crystal & symmetry & theory & result \\
\hline
tetragonal Sr$_2$NiRh$_3$Sn$_4$ & P$\bar{4}$m2 & DFT-r2SCAN & Sr 4d projected DOS at the Fermi level (states/eV per Sr atom) 0.46; Ni 3d projected DOS at the Fermi level (states/eV per Ni atom) 0.87; Rh 4d projected DOS at the Fermi level (states/eV per Rh atom) 0.74; Sn 5s projected DOS at the Fermi level (states/eV per Sn atom) 0.063; Sn 5p projected DOS at the Fermi level (states/eV per Sn atom) 0.50 \\
triclinic C$_{18}$H$_{16}$CdN$_{14}$O$_2$ & P$\bar{1}$ & r2SCAN+rVV10 & C11 29.2 GPa; C12 23.2 GPa; C13 17.6 GPa; C22 69.0 GPa; C23 39.1 GPa; C33 48.8 GPa \\
Zr6PdBi2 & P-62m & DFT-r2SCAN & average QTAIM charge of Zr 0.96 e; average QTAIM charge of Pd -2.35 e; average QTAIM charge of Bi -1.70 e \\
monoclinic BaAgVTe$_3$ & P2$_1$/m & r2SCAN+rVV10 & vanadium electric field gradient (V$_{zz}$) -4.87 ×10²¹ V/m²; asymmetry parameter η of the V EFG tensor 0.31; V quadrupolar coupling magnitude 6.13 MHz; highest zero-field quadrupole resonance frequency of the V nuclei 1.30 MHz \\
monoclinic Na$_3$Al(HPO$_4$)(PO$_4$)(OH) & C2/m & DFT-r2SCAN & C11 118 GPa; C12 39.6 GPa; C13 48.4 GPa; C22 143 GPa; C23 42.0 GPa; C33 87.6 GPa \\
orthorhombic BaCu$_2$Zn$_3$ & Cmcm & DFT-r2SCAN & cell volume per atom 18 Å³/atom \\
La2SbO & P4/nmm & r2SCAN+rVV10 & n(Sb 5p) per atom summed over filled states 3.8; occupied Sb 5p band center relative to the Fermi level -2.61 eV; n(O 2p) per atom summed over filled states 4.7; occupied O 2p band center relative to the Fermi level -5.50 eV \\
orthorhombic Pd$_3$PtGe$_2$ & Ibam & DFT-r2SCAN & mean atoms-in-molecules (AIM) basin volume for Pd 16.8 Å³; mean atoms-in-molecules (AIM) basin volume for Pt 17.3 Å³; mean atoms-in-molecules (AIM) basin volume for Ge 13.3 Å³ \\